First-principles data

Task: estimate the r2SCAN+rVV10 result for SrPd2Bi2 [P4/nmm].
Answer: states at the Fermi level 0.45 per eV per atom